DFT-PBEsol predicts that CaLaTl2 intermetallic (Fm-3m, No. 225) has an ω_log of 6.7 meV, an intrinsic London penetration depth of 52 nm, a clean-limit coherence length of 229 nm, a relative spread of the superconducting gap Δk across the Fermi surface of 12 % and a λ × mean-squared phonon energy of 54 meV².
DFT-PBEsol predicts that palladium hydride (PdH) (P63mc, No. 186) has an ω_log of 29.1 meV, an intrinsic London penetration depth of 38 nm, a clean-limit coherence length of 157 nm, a relative spread of the superconducting gap Δk across the Fermi surface of 76 % and a λ × mean-squared phonon energy of 1501 meV².
DFT-PBEsol gives Ac2BiPo (P4/mmm, No. 123) an ω_log of 7.9 meV and a λ × mean-squared phonon energy of 22 meV².
DFT-PBEsol predicts that La3Lu intermetallic (Pm-3m, No. 221) has an ω_log of 7.7 meV, an intrinsic London penetration depth of 63 nm, a clean-limit coherence length of 60 nm, a relative spread of the superconducting gap Δk across the Fermi surface of 24 % and a λ × mean-squared phonon energy of 65 meV².